First-principles data

- Zr8FeNiCo2 in #89: TM heat of formation -0.21 eV/atom
- PbSc2RuO6 in #146, +2% biaxial strain in the (0001) plane, other dimensions held: SevenNet-l3i5 (machine-learned potential) (remark: without LO-TO splitting) highest Γ-point phonon frequency 564 cm⁻¹
- alpha-rhombohedral B, +2.4% biaxial strain in the (0001) plane, other dimensions held: r²SCAN+D4 low-frequency dielectric constant 9.2; vs observed: unstrained B (phase not stated): static permittivity 13 (at 0.5 MHz)
- TiSiC2 in #160, at 6 GPa: PET-OMat-S (machine-learned potential) volume per atom 11.5 Å^3/atom